DFT results

Crystal  Space group  Theory  Calculated E$_{gap}$ [eV]
WSnS$_4$  No. 10  HSE06  0.0